interstitial O in amorphous In-Ga-Zn oxide (In:Ga:Zn = 1:1:4), at a site where it rests at charge 0 as a peroxide ion, with O bonded to Ga at 1.87 Å, Zn at 2.01 Å, and O bonded to In at 2.10 Å, Ga at 2.16 Å; DD-PBE0 (remark: a learned potential made the glass; not checked against measurements, and a related check on crystals missed; one site in one model; includes a lasting rearrangement of the glass); transition level below conduction band (0/-2): 1.99 eV; transition level above valence band (0/-2): 1.33 eV
otherwise uncovered (10-10) surface of GaN, reaction CH3* + H* → CH4(g) (recombinative desorption) at two bonded surface atoms (Al-CH3 and N-H), 1.32 nm² slab cell; rev-vdW-DF2//r2SCAN+rVV10 (remark: r2SCAN+rVV10 missed its lab check on barriers); activation barrier: 1.86 eV